Mg4Zn3O7 (R3m), -4.5% biaxial strain in the (11-20) plane by r²SCAN -> computed electronic band gap 3.32 eV